DFT results

When a substitutional N impurity at the O site (NO) in rhombohedral LAO (charge +3, C1 symmetry) is calculated with PBEsol at r²SCAN's lattice, the mean distance from N to 2 O neighbours (for the defect's N) is 1.474 Å.

We ran RPBE at r²SCAN's lattice on a vacancy–N defect pair (VLa–NO) in hexagonal lanthana (charge +1, at a 4-fold site of O, C1 symmetry) and found that its mean distance from N to 2 O neighbours (for the defect's N) is 1.385 Å.